First-principles data

Compound; Symmetry; Case; Theory; Remark; Defect formation energy [eV]
BaZn3Ga; I4mm; neutral Zn vacancy (4-fold site), 25-atom cell, from the pure elements; r2SCAN; -; 0.6
Ti5GeSi2; Fmmm; neutral Ti vacancy (11-fold site), 32-atom cell, from the pure elements; HSE06; doubtful: it includes the strain energy of another functional's geometry; 2.9